crystal & space group & theory & result & observed \\
\hline
CaOs$_2$P$_2$ & I4/mmm & DFT-r2SCAN & density 9.87 g/cm³; energy above competing phases -41 meV/atom; cohesive energy 5.76 eV/atom; states at Fermi level 0.26 per eV per atom & - \\
Na2TaSbO6 & P21/c & DFT-r2SCAN & density 6.41 g/cm³; energy above competing phases 11 meV/atom; cohesive energy 5.30 eV/atom & - \\
CuBC4N4 & P-43m & DFT-r2SCAN & density 1.90 g/cm³; energy above competing phases 492 meV/atom; cohesive energy 5.76 eV/atom & density = 1.849 g/cm³ (from X-ray cell) \\
NaSnN & P6$_3$mc & optB86b-vdW & density 4.92 g/cm³; energy above competing phases -1 meV/atom & - \\
NdRu2Ir2B4 & P-4 & r²SCAN+rVV10 & density 11.34 g/cm³; energy above competing phases 13 meV/atom; states at Fermi level 0.39 per eV per atom & - \\
LiTiTe$_2$ & P$\bar{3}$m1 & r²SCAN+rVV10 & density 5.49 g/cm³; energy above competing phases 0 meV/atom; cohesive energy 3.87 eV/atom; states at Fermi level 0.28 per eV per atom & - \\
CsScO$_2$ & I$\bar{4}$2d & DFT-r2SCAN & density 4.21 g/cm³; energy above competing phases -19 meV/atom; cohesive energy 5.51 eV/atom & - \\
PbTe & P6$_3$/mmc & r²SCAN+rVV10 & density 8.07 g/cm³; energy above competing phases 11 meV/atom; cohesive energy 3.26 eV/atom & PbTe (Fm-3m): density = 8.16 g/cm³ (given as specific gravity), cohesive energy = 465 kJ/mol (heats of formation) \\
HfNbS$_4$ & P2/m & DFT-r2SCAN & density 5.08 g/cm³; energy above competing phases 66 meV/atom; cohesive energy 5.54 eV/atom; states at Fermi level 0.40 per eV per atom & - \\
TiMn & Pm$\bar{3}$m & DFT-r2SCAN & density 6.14 g/cm³; energy above competing phases -21 meV/atom; cohesive energy 4.08 eV/atom; states at Fermi level 0.87 per eV per atom & - \\
YTeSe & P4/nmm & optB86b-vdW & density 6.29 g/cm³; energy above competing phases 115 meV/atom; states at Fermi level 0.17 per eV per atom & - \\
ordered Rb$_{1.25}$Na$_{1.75}$LuF$_6$ & P2 & DFT-r2SCAN & density 4.56 g/cm³; energy above competing phases 38 meV/atom; cohesive energy 4.77 eV/atom & - \\
Sr$_2$MgO$_2$F$_2$ & I4/mmm & DFT-r2SCAN & density 4.65 g/cm³; energy above competing phases 121 meV/atom & - \\
SrTeBr & P4/nmm & r²SCAN+rVV10 & density 5.15 g/cm³; energy above competing phases 89 meV/atom; cohesive energy 3.78 eV/atom; states at Fermi level 0.16 per eV per atom & - \\
ScCoP & Pnma & DFT-PBEsol & density 5.65 g/cm³; states at Fermi level 0.81 per eV per atom & - \\
CaAu$_2$ & Imma & DFT-r2SCAN & density 10.73 g/cm³; energy above competing phases -26 meV/atom; cohesive energy 3.74 eV/atom; states at Fermi level 0.30 per eV per atom & - \\
CsSbO$_2$ & C2/c & DFT-r2SCAN & density 4.91 g/cm³ & - \\
NaSbSe2 & R-3m & DFT-r2SCAN & density 4.86 g/cm³; energy above competing phases 33 meV/atom; cohesive energy 2.89 eV/atom & NaSbSe2 (β, NaCl type, high-temperature modification, Fm-3m): density = 4.73 g/cm³ (X-ray density) \\
Rh$_2$IrO$_6$ & C2/m & DFT-r2SCAN & density 8.32 g/cm³; energy above competing phases 60 meV/atom; cohesive energy 4.81 eV/atom; states at Fermi level 0.45 per eV per atom & - \\
PbBrF & P4/nmm & rev-vdW-DF2 & density 7.59 g/cm³; energy above competing phases -36 meV/atom & - \\
Mg$_2$Rh$_4$PdB$_2$As & P4/mbm & DFT-r2SCAN & density 8.46 g/cm³; energy above competing phases 52 meV/atom; cohesive energy 5.01 eV/atom; states at Fermi level 0.51 per eV per atom & - \\
SrAlGeH & P3m1 & DFT-r2SCAN & density 4.02 g/cm³; energy above competing phases -60 meV/atom; cohesive energy 3.51 eV/atom & - \\
K3GeO3(NH2) & P-1 & DFT-r2SCAN & density 2.86 g/cm³; energy above competing phases -16 meV/atom; cohesive energy 3.80 eV/atom & - \\
rutile ZnF$_2$ & P4$_2$/mnm & DFT-r2SCAN & density 4.96 g/cm³; energy above competing phases -2559 meV/atom; cohesive energy 3.67 eV/atom & density = 4.84 g/cm³ (tetragonal), cohesive energy = 244.8 kcal/mol (experimental atomization energy per formula unit) \\
Sn$_2$Sb$_2$Se$_5$ & P$\bar{3}$m1 & r²SCAN+rVV10 & density 5.98 g/cm³; energy above competing phases 30 meV/atom; cohesive energy 3.24 eV/atom & - \\
antifluorite Li$_2$S & - & DFT-r2SCAN & density 1.66 g/cm³; cohesive energy 3.55 eV/atom & density = 1.66 g/cm³, cohesive energy = 247.9 kcal/mol (experimental atomization energy per formula unit) \\
LiBO$_2$ & Pca2$_1$ & DFT-r2SCAN & density 2.89 g/cm³; energy above competing phases -25 meV/atom; cohesive energy 5.92 eV/atom & LiBO2 (phase not stated): density = 2.18 g/cm³ (298 K, monoclinic) \\
CdPo & Fm$\bar{3}$m & r²SCAN+rVV10 & density 8.94 g/cm³; energy above competing phases 83 meV/atom; cohesive energy 2.11 eV/atom; states at Fermi level 0.53 per eV per atom & CdPo (sphalerite, F-43m): density = 7.2 g/cm³ \\
Li$_3$CrO$_3$F & Pm$\bar{3}$m & r²SCAN+U & density 3.85 g/cm³; energy above competing phases 138 meV/atom; states at Fermi level 0.38 per eV per atom & - \\
InS & Pnnm & DFT-PBE & density 4.67 g/cm³; energy above competing phases 21 meV/atom; cohesive energy 3.20 eV/atom & density = 5.18 g/cm³ \\
Mg$_7$Pt$_8$Zn$_2$Ge$_8$ & R3m & DFT-r2SCAN & density 9.08 g/cm³; energy above competing phases 49 meV/atom; cohesive energy 4.21 eV/atom; states at Fermi level 0.39 per eV per atom & - \\
Nb2MoGe & Ama2 & DFT-r2SCAN & density 9.03 g/cm³; energy above competing phases 60 meV/atom; cohesive energy 5.93 eV/atom; states at Fermi level 0.44 per eV per atom & - \\